Relaxed structures from a DFT study of the reaction SiH2(g) + CH3* → CH2(SiH3)* (insertion in a surface bond) at a surface Si atom on otherwise H-covered 3C-SiC(001)-2×1

They can include metastable forms and reference structures, such as a clean host or a free molecule. Learned potentials proposed many of the starting structures, and made any amorphous part.

A slab (C49H36Si65), relaxed in r2SCAN+rVV10 with the first 48 atoms held:
150
Lattice="12.311 0 0 0 12.311 0 0 0 25" pbc="T T F"
H 1.539 1.739 6
H 4.617 1.739 6
H 7.694 1.739 6
H 10.772 1.739 6
H 1.539 4.416 6
H 4.617 4.416 6
H 7.694 4.416 6
H 10.772 4.416 6
H 1.539 7.895 6
H 4.617 7.895 6
H 7.694 7.895 6
H 10.772 7.895 6
H 1.539 10.572 6
H 4.617 10.572 6
H 7.694 10.572 6
H 10.772 10.572 6
Si 1.539 1.21 7.393
Si 4.617 1.21 7.393
Si 7.694 1.21 7.393
Si 10.772 1.21 7.393
Si 1.539 4.946 7.393
Si 4.617 4.946 7.393
Si 7.694 4.946 7.393
Si 10.772 4.946 7.393
Si 1.539 7.365 7.393
Si 4.617 7.365 7.393
Si 7.694 7.365 7.393
Si 10.772 7.365 7.393
Si 1.539 11.101 7.393
Si 4.617 11.101 7.393
Si 7.694 11.101 7.393
Si 10.772 11.101 7.393
C 0 1.539 8.399
C 3.078 1.539 8.399
C 6.156 1.539 8.399
C 9.233 1.539 8.399
C 0 4.617 8.399
C 3.078 4.617 8.399
C 6.156 4.617 8.399
C 9.233 4.617 8.399
C 0 7.694 8.399
C 3.078 7.694 8.399
C 6.156 7.694 8.399
C 9.233 7.694 8.399
C 0 10.772 8.399
C 3.078 10.772 8.399
C 6.156 10.772 8.399
C 9.233 10.772 8.399
Si 3.09 0 9.526
Si 6.144 0 9.526
Si 9.246 0 9.525
Si 12.3 0 9.526
Si 3.091 3.078 9.458
Si 6.144 3.079 9.458
Si 9.243 3.079 9.457
Si 12.299 3.077 9.455
Si 3.091 6.155 9.528
Si 6.143 6.155 9.528
Si 9.244 6.155 9.528
Si 12.298 6.155 9.525
Si 3.09 9.233 9.457
Si 6.144 9.233 9.456
Si 9.244 9.233 9.456
Si 12.3 9.234 9.455
C 1.538 3.076 10.532
C 7.692 3.082 10.538
C 1.539 9.233 10.533
C 7.693 9.233 10.534
C 1.54 -0.001 10.576
C 4.616 0 10.627
C 7.695 0.001 10.572
C 10.774 0 10.626
C 4.618 3.08 10.59
C 10.772 3.076 10.583
C 1.538 6.155 10.575
C 4.618 6.155 10.633
C 7.692 6.155 10.581
C 10.772 6.155 10.626
C 4.617 9.231 10.589
C 10.773 9.236 10.582
Si 1.539 1.551 11.623
Si 7.696 1.552 11.621
Si 1.536 4.601 11.619
Si 7.692 4.605 11.636
Si 1.537 7.708 11.621
Si 7.693 7.708 11.626
Si 1.54 10.759 11.623
Si 7.697 10.761 11.619
Si 4.618 1.552 11.718
Si 10.772 1.55 11.715
Si 4.619 4.605 11.727
Si 10.77 4.6 11.712
Si 4.618 7.706 11.723
Si 10.772 7.711 11.709
Si 4.618 10.76 11.717
Si 10.773 10.76 11.715
C 9.218 7.706 12.748
C 0.02 1.545 12.759
C 3.059 1.545 12.761
C 6.178 1.545 12.754
C 9.214 1.545 12.752
C 0.016 4.606 12.754
C 3.053 4.607 12.756
C 6.171 4.617 12.791
C 9.218 4.604 12.759
C 0.016 7.703 12.754
C 3.056 7.699 12.76
C 6.174 7.7 12.775
C 0.02 10.765 12.759
C 3.059 10.764 12.761
C 6.179 10.77 12.754
C 9.215 10.767 12.756
Si 0.347 -0.001 13.789
Si 2.729 -0.001 13.79
Si 6.507 0.003 13.786
Si 8.888 0.002 13.785
Si 0.345 3.077 13.804
Si 2.726 3.077 13.804
Si 6.512 3.066 13.814
Si 8.892 3.072 13.811
Si 0.335 6.154 13.778
Si 2.703 6.151 13.772
Si 6.532 6.166 13.816
Si 8.902 6.158 13.775
Si 0.345 9.232 13.803
Si 2.727 9.232 13.804
Si 6.511 9.245 13.802
Si 8.892 9.234 13.8
H 3.438 0 15.095
H 5.794 0 15.089
H 9.597 0.001 15.09
H 5.781 3.022 15.105
H 3.444 3.087 15.105
H 9.629 3.052 15.096
H 11.946 3.08 15.107
H 3.354 6.134 15.102
H 9.621 6.183 15.075
H 11.952 6.154 15.091
H 3.447 9.225 15.105
H 9.606 9.23 15.101
H 11.941 9.231 15.105
H 5.8 9.275 15.105
H 11.951 12.309 15.095
C 5.864 6.223 15.588
H 5.119 6.996 15.784
H 5.42 5.27 15.884
H 6.709 6.529 16.248
Si 7.542 4.972 17.265
H 8.112 6.321 17.693
H 6.389 5.069 18.253

A slab (C49H36Si65), relaxed in r2SCAN+rVV10 with the first 48 atoms held:
150
Lattice="12.311 0 0 0 12.311 0 0 0 25" pbc="T T F"
H 1.539 1.739 6
H 4.617 1.739 6
H 7.694 1.739 6
H 10.772 1.739 6
H 1.539 4.416 6
H 4.617 4.416 6
H 7.694 4.416 6
H 10.772 4.416 6
H 1.539 7.895 6
H 4.617 7.895 6
H 7.694 7.895 6
H 10.772 7.895 6
H 1.539 10.572 6
H 4.617 10.572 6
H 7.694 10.572 6
H 10.772 10.572 6
Si 1.539 1.21 7.393
Si 4.617 1.21 7.393
Si 7.694 1.21 7.393
Si 10.772 1.21 7.393
Si 1.539 4.946 7.393
Si 4.617 4.946 7.393
Si 7.694 4.946 7.393
Si 10.772 4.946 7.393
Si 1.539 7.365 7.393
Si 4.617 7.365 7.393
Si 7.694 7.365 7.393
Si 10.772 7.365 7.393
Si 1.539 11.101 7.393
Si 4.617 11.101 7.393
Si 7.694 11.101 7.393
Si 10.772 11.101 7.393
C 0 1.539 8.399
C 3.078 1.539 8.399
C 6.156 1.539 8.399
C 9.233 1.539 8.399
C 0 4.617 8.399
C 3.078 4.617 8.399
C 6.156 4.617 8.399
C 9.233 4.617 8.399
C 0 7.694 8.399
C 3.078 7.694 8.399
C 6.156 7.694 8.399
C 9.233 7.694 8.399
C 0 10.772 8.399
C 3.078 10.772 8.399
C 6.156 10.772 8.399
C 9.233 10.772 8.399
Si 3.09 0 9.526
Si 6.144 0 9.526
Si 9.246 0 9.525
Si 12.3 0 9.526
Si 3.09 3.078 9.457
Si 6.144 3.078 9.457
Si 9.245 3.078 9.456
Si 12.3 3.077 9.455
Si 3.091 6.156 9.528
Si 6.143 6.156 9.528
Si 9.244 6.156 9.528
Si 12.298 6.156 9.525
Si 3.09 9.233 9.457
Si 6.144 9.232 9.458
Si 9.243 9.232 9.457
Si 12.299 9.234 9.455
C 1.54 3.078 10.533
C 7.693 3.078 10.534
C 1.538 9.236 10.532
C 7.692 9.229 10.538
C 1.54 0.001 10.576
C 4.616 0 10.627
C 7.696 -0.001 10.572
C 10.773 0 10.626
C 4.617 3.08 10.589
C 10.773 3.076 10.582
C 1.538 6.156 10.575
C 4.618 6.156 10.632
C 7.692 6.156 10.58
C 10.772 6.156 10.626
C 4.618 9.231 10.59
C 10.772 9.236 10.582
Si 7.697 1.55 11.62
Si 1.54 1.553 11.623
Si 1.537 4.604 11.621
Si 7.694 4.603 11.627
Si 1.535 7.711 11.619
Si 7.691 7.705 11.635
Si 1.539 10.76 11.623
Si 7.696 10.759 11.621
Si 4.618 1.551 11.717
Si 10.773 1.551 11.715
Si 4.618 4.605 11.723
Si 10.773 4.601 11.71
Si 4.617 7.705 11.725
Si 10.771 7.712 11.712
Si 4.618 10.759 11.717
Si 10.772 10.76 11.716
C 9.219 4.605 12.75
C 0.021 1.546 12.759
C 3.059 1.547 12.761
C 6.178 1.541 12.755
C 9.215 1.544 12.757
C 0.017 4.608 12.754
C 3.056 4.613 12.762
C 6.175 4.609 12.775
C 0.016 7.705 12.753
C 3.052 7.705 12.755
C 6.169 7.691 12.788
C 9.219 7.707 12.757
C 0.02 10.767 12.759
C 3.059 10.766 12.76
C 6.178 10.766 12.754
C 9.214 10.766 12.755
Si 0.348 0.001 13.789
Si 2.73 0.001 13.79
Si 0.346 3.079 13.803
Si 2.727 3.08 13.805
Si 6.51 3.066 13.803
Si 8.891 3.077 13.8
Si 6.533 6.144 13.814
Si 0.335 6.158 13.778
Si 2.705 6.163 13.774
Si 8.9 6.156 13.774
Si 0.345 9.234 13.804
Si 2.727 9.234 13.805
Si 6.509 9.242 13.809
Si 8.89 9.236 13.81
Si 6.506 12.308 13.786
Si 8.887 12.309 13.787
H 3.438 0.001 15.096
H 9.596 -0.001 15.092
H 11.95 0.001 15.094
H 5.798 3.037 15.106
H 3.446 3.086 15.107
H 9.606 3.08 15.102
H 11.942 3.081 15.105
H 9.603 6.139 15.083
H 3.359 6.187 15.101
H 11.948 6.157 15.089
H 3.447 9.223 15.105
H 9.617 9.248 15.102
H 11.942 9.232 15.106
H 5.774 9.283 15.098
H 5.793 12.309 15.09
C 5.907 6.061 15.599
H 5.082 5.376 15.793
H 5.543 7.054 15.918
H 6.752 5.708 16.206
Si 7.061 7.664 17.442
H 5.703 8.337 17.605
H 6.699 6.56 18.425

A slab (C49H36Si65), relaxed in r2SCAN+rVV10 with the first 48 atoms held:
150
Lattice="12.311 0 0 0 12.311 0 0 0 25" pbc="T T F"
H 1.539 1.739 6
H 4.617 1.739 6
H 7.694 1.739 6
H 10.772 1.739 6
H 1.539 4.416 6
H 4.617 4.416 6
H 7.694 4.416 6
H 10.772 4.416 6
H 1.539 7.895 6
H 4.617 7.895 6
H 7.694 7.895 6
H 10.772 7.895 6
H 1.539 10.572 6
H 4.617 10.572 6
H 7.694 10.572 6
H 10.772 10.572 6
Si 1.539 1.21 7.393
Si 4.617 1.21 7.393
Si 7.694 1.21 7.393
Si 10.772 1.21 7.393
Si 1.539 4.946 7.393
Si 4.617 4.946 7.393
Si 7.694 4.946 7.393
Si 10.772 4.946 7.393
Si 1.539 7.365 7.393
Si 4.617 7.365 7.393
Si 7.694 7.365 7.393
Si 10.772 7.365 7.393
Si 1.539 11.101 7.393
Si 4.617 11.101 7.393
Si 7.694 11.101 7.393
Si 10.772 11.101 7.393
C 0 1.539 8.399
C 3.078 1.539 8.399
C 6.156 1.539 8.399
C 9.233 1.539 8.399
C 0 4.617 8.399
C 3.078 4.617 8.399
C 6.156 4.617 8.399
C 9.233 4.617 8.399
C 0 7.694 8.399
C 3.078 7.694 8.399
C 6.156 7.694 8.399
C 9.233 7.694 8.399
C 0 10.772 8.399
C 3.078 10.772 8.399
C 6.156 10.772 8.399
C 9.233 10.772 8.399
Si 3.09 0 9.527
Si 6.144 0 9.526
Si 9.246 0 9.526
Si 12.299 0 9.526
Si 3.09 3.078 9.457
Si 6.143 3.078 9.457
Si 9.244 3.078 9.457
Si 12.3 3.077 9.455
Si 3.09 6.155 9.528
Si 6.143 6.155 9.528
Si 9.244 6.155 9.528
Si 12.299 6.155 9.525
Si 3.09 9.233 9.457
Si 6.144 9.233 9.457
Si 9.244 9.233 9.456
Si 12.3 9.234 9.455
C 1.539 3.077 10.532
C 7.692 3.08 10.536
C 1.539 9.234 10.532
C 7.693 9.231 10.536
C 1.539 -0.001 10.575
C 4.617 0 10.627
C 7.696 0.001 10.574
C 10.773 0 10.627
C 4.618 3.08 10.589
C 10.773 3.075 10.583
C 1.538 6.155 10.574
C 4.618 6.156 10.632
C 7.692 6.156 10.58
C 10.772 6.155 10.626
C 4.618 9.231 10.589
C 10.773 9.235 10.583
Si 1.539 1.551 11.622
Si 7.695 1.552 11.622
Si 1.538 4.602 11.621
Si 7.692 4.605 11.63
Si 1.537 7.708 11.62
Si 7.692 7.706 11.63
Si 1.54 10.759 11.623
Si 7.696 10.76 11.621
Si 4.616 1.551 11.717
Si 10.774 1.551 11.716
Si 4.617 4.606 11.724
Si 10.774 4.6 11.711
Si 4.616 7.705 11.723
Si 10.774 7.71 11.71
Si 4.617 10.76 11.717
Si 10.774 10.76 11.716
C 0.021 1.545 12.759
C 3.057 1.544 12.756
C 6.177 1.544 12.757
C 9.215 1.545 12.758
C 0.018 4.607 12.754
C 3.054 4.609 12.759
C 6.171 4.616 12.781
C 9.22 4.605 12.752
C 0.017 7.703 12.754
C 3.054 7.701 12.757
C 6.17 7.697 12.781
C 9.219 7.706 12.752
C 0.021 10.766 12.759
C 3.059 10.765 12.76
C 6.178 10.769 12.755
C 9.215 10.767 12.757
Si 0.349 0 13.789
Si 2.731 0.001 13.789
Si 6.505 0.001 13.788
Si 8.887 0 13.788
Si 0.35 3.077 13.805
Si 2.732 3.075 13.807
Si 6.508 3.07 13.808
Si 8.89 3.077 13.804
Si 0.337 6.155 13.78
Si 2.708 6.155 13.776
Si 6.532 6.157 13.813
Si 8.9 6.155 13.77
Si 0.346 9.233 13.804
Si 2.728 9.232 13.804
Si 6.509 9.245 13.805
Si 8.89 9.234 13.802
H 3.44 0.001 15.094
H 9.595 0 15.094
H 11.95 0 15.093
H 5.795 3.046 15.113
H 3.455 3.076 15.103
H 9.606 3.079 15.105
H 11.94 3.079 15.103
H 3.365 6.161 15.103
H 9.591 6.155 15.087
H 11.946 6.156 15.088
H 3.449 9.224 15.104
H 9.605 9.232 15.104
H 11.94 9.231 15.104
H 5.798 9.282 15.107
H 5.794 12.308 15.092
C 5.891 6.193 15.599
H 5.254 5.278 15.729
H 5.283 7.072 15.801
H 6.736 6.172 16.286
Si 4.684 4.825 17.606
H 6.115 4.628 18.082
H 4.606 6.234 18.17
